Task: estimate the rev-vdW-DF2//r²SCAN+rVV10 result for SiMe3(NMe2) adsorbed on Si0.5Ge0.5(100), with OH on each dimer's Si and H on its Ge, on alternate sides of the row (coverage 0.82 per nm², intact) (remark: not checked against measurements; one random arrangement of the alloy).
Answer: binding energy to the surface (negative if bound) -0.83 eV

Q: What does r²SCAN+rVV10 give for SiH4 adsorbed on Ru(0001), with a full layer of H in fcc hollows (coverage 0.99 per nm², intact) (remark: not checked against measurements)?
A: The binding energy to the surface (negative if bound) is -0.22 eV.

Q: What does r²SCAN+rVV10 give for RuCp2 adsorbed on Ge(100)-(2×1), with one OH and one H on each dimer, and every OH on the same side of the row (0.78 intact molecules per nm²) (remark: not checked against measurements)?
A: The binding energy to the surface (negative if bound) is -0.70 eV.

Q: What does RPBE-D3//r²SCAN+rVV10 give for MgCp2 adsorbed on amorphous Al2O3 with 7.2 OH per nm² (0.90 intact molecules per nm²) (remark: not checked against measurements; partly dissociated, with a bond stretched by over 18%; one small patch, and a learned potential made the glass; the surface is metastable, as it has a lower form; a bond of the surface opens)?
A: The binding energy to the surface (negative if bound) is -1.86 eV.

Q: What does HSE06-D3//r²SCAN+rVV10 give for Al2Me6 adsorbed on α-cristobalite SiO2(101) with 4.9 single silanols per nm² (coverage 0.61 per nm², intact) (remark: the same calculation in r2SCAN+rVV10 missed its lab check; partly dissociated, with a bond stretched by over 18%)?
A: The binding energy to the surface (negative if bound) is -0.83 eV.

Task: estimate the r²SCAN+rVV10 result for CF2/r-TiO2(110) (clean) (0.87 intact molecules per nm²) (remark: not checked against measurements; depends on the slab's thickness).
Answer: binding energy to the surface (negative if bound) -1.66 eV

Task: estimate the ωB97M-V//r²SCAN+rVV10 result for AlMe3 adsorbed on amorphous HfO2 with 6.7 F per nm² (0.84 intact molecules per nm²) (remark: not checked against measurements; one small patch, and a learned potential made the glass; counts from the monomer, though the vapour can be largely dimers; the surface is metastable, as it has a lower form).
Answer: binding energy to the surface (negative if bound) -1.76 eV

Task: estimate the RPBE//rev-vdW-DF2 result for Mo((CH3)3CN)2(N(CH3)2)2 adsorbed on Mo(110) precovered with 4.6 NH per nm² (periodic surface cell of 1.75 square nanometres) (remark: the same calculation in rev-vdW-DF2 missed its lab check on clean surfaces).
Answer: ΔE_ads (negative for stable adsorption) 1.00 eV and E_ads − E_ads(clean surface), positive if weaker 1.44 eV